First-principles data

HSE06+rVV10 on r2SCAN+rVV10 geometries predicts that isolated Ir atom on free-standing monolayer 1H-MoS2 stretched biaxially by 6%, with two closest-spaced S vacancies on opposite faces (adsorbed state, 79-atom supercell of the sheet) has a highest occupied eigenvalue aligned to the electrostatic vacuum potential on the atom's side of -6.13 eV and a LUMO energy relative to the vacuum level on the atom's side of -5.42 eV. HSE06+rVV10 on r2SCAN+rVV10 geometries predicts that one Ir atom on a perfect GaS monolayer without a substrate (adsorbed state, 64-atom supercell of the sheet) has a highest occupied eigenvalue aligned to the electrostatic vacuum potential on the atom's side of -6.15 eV and a LUMO energy relative to the vacuum level on the atom's side of -4.24 eV. r2SCAN+rVV10 gives free-standing monolayer 1T-PtSe2 with one Se vacancy in the upper face (supercell containing 47 atoms, periodic in-plane) a highest filled level relative to the vacuum (upper face) of -5.75 eV and a lowest empty level relative to the vacuum (upper face) of -4.65 eV. r2SCAN+rVV10 predicts that one Pt atom on a free-standing trigonal-prismatic (1H) WSe2 monolayer missing two adjacent Se atoms from its upper face (at its adsorption site for approach from above, sheet supercell of 79 atoms) has a highest occupied eigenvalue aligned to the electrostatic vacuum potential on the atom's side of -5.23 eV and a LUMO energy relative to the vacuum level on the atom's side of -4.10 eV. HSE06+rVV10 on r2SCAN+rVV10 geometries predicts that one W atom on free-standing monolayer 1H-MoS2 with one S vacancy in the upper face, at 2% biaxial tension (where it lands from above, in a periodic sheet of 80 atoms) has a highest occupied eigenvalue aligned to the electrostatic vacuum potential on the atom's side of -5.68 eV and a LUMO energy relative to the vacuum level on the atom's side of -4.70 eV. HSE06+rVV10 on r2SCAN+rVV10 geometries gives one Al atom on free-standing monolayer h-BN with a single B vacancy, at 2% biaxial tension (adsorbed state, 71-atom supercell of the sheet) a highest occupied eigenvalue aligned to the electrostatic vacuum potential on the atom's side of -6.57 eV and a LUMO energy relative to the vacuum level on the atom's side of -1.12 eV. HSE06+rVV10 on r2SCAN+rVV10 geometries predicts that single Sb adatom on a free-standing pristine 1T-PtSe2 monolayer (adsorbed state, 48-atom supercell of the sheet) has a highest occupied eigenvalue aligned to the electrostatic vacuum potential on the atom's side of -5.39 eV and a LUMO energy relative to the vacuum level on the atom's side of -4.60 eV. HSE06+rVV10 on r2SCAN+rVV10 geometries gives 1H-WSe2 monolayer, free-standing, with one top-side Se point vacancy and one Ti atom (at its adsorption site for approach from above, sheet supercell of 80 atoms) a highest occupied eigenvalue aligned to the electrostatic vacuum potential on the atom's side of -5.24 eV and a LUMO energy relative to the vacuum level on the atom's side of -3.32 eV. HSE06+rVV10 on r2SCAN+rVV10 geometries predicts that single Pd atom on freestanding 1T-SnS2 monolayer with one S vacancy in the top S layer (at its adsorption site for approach from above, sheet supercell of 47 atoms) has a highest occupied eigenvalue aligned to the electrostatic vacuum potential on the atom's side of -6.72 eV and a LUMO energy relative to the vacuum level on the atom's side of -4.77 eV. HSE06+rVV10 on r2SCAN+rVV10 geometries gives Fe adatom on a free-standing GaSe monolayer containing a single top-layer Se vacancy (at its adsorption site for approach from above, sheet supercell of 63 atoms) a highest occupied eigenvalue aligned to the electrostatic vacuum potential on the atom's side of -5.55 eV and a LUMO energy relative to the vacuum level on the atom's side of -3.72 eV. r2SCAN+rVV10 gives one Cu adatom on freestanding perfect 1H-MoS2 monolayer with the in-plane lattice expanded by 2% biaxially (adsorbed state, 81-atom supercell of the sheet) (remark: the spin state depends on the k-mesh) a highest occupied eigenvalue aligned to the electrostatic vacuum potential on the atom's side of -4.58 eV and a LUMO energy relative to the vacuum level on the atom's side of -4.48 eV. HSE06+rVV10 on r2SCAN+rVV10 geometries gives Cd adatom on freestanding h-BN monolayer with one B vacancy and 3 O substituents on its rim (adsorbed state, 71-atom supercell of the sheet) a highest occupied eigenvalue aligned to the electrostatic vacuum potential on the atom's side of -5.54 eV and a LUMO energy relative to the vacuum level on the atom's side of -1.16 eV. HSE06+rVV10 on r2SCAN+rVV10 geometries predicts that one Li adatom on freestanding perfect 1H-MoS2 monolayer with the in-plane lattice expanded by 4% biaxially (adsorbed state, 81-atom supercell of the sheet) (remark: the spin state depends on the k-mesh) has a highest occupied eigenvalue aligned to the electrostatic vacuum potential on the atom's side of -4.86 eV and a LUMO energy relative to the vacuum level on the atom's side of -4.53 eV. r2SCAN+rVV10 gives single Zn atom on a freestanding h-BN sheet, one layer thick, with a divacancy (adsorbed state, 70-atom supercell of the sheet) a highest occupied eigenvalue aligned to the electrostatic vacuum potential on the atom's side of -5.86 eV and a LUMO energy relative to the vacuum level on the atom's side of -2.43 eV. HSE06+rVV10 on r2SCAN+rVV10 geometries gives Ni single atom on a free-standing 1H-WSe2 monolayer with a single O-for-Se substitution in the top Se layer (at its adsorption site for approach from above, sheet supercell of 81 atoms) a highest occupied eigenvalue aligned to the electrostatic vacuum potential on the atom's side of -5.34 eV and a LUMO energy relative to the vacuum level on the atom's side of -3.47 eV. HSE06+rVV10 on r2SCAN+rVV10 geometries gives 1H-WS2 monolayer, free-standing, with one top-side S point vacancy and one Zn atom (at its adsorption site for approach from above, sheet supercell of 80 atoms) a highest occupied eigenvalue aligned to the electrostatic vacuum potential on the atom's side of -5.53 eV and a LUMO energy relative to the vacuum level on the atom's side of -4.30 eV.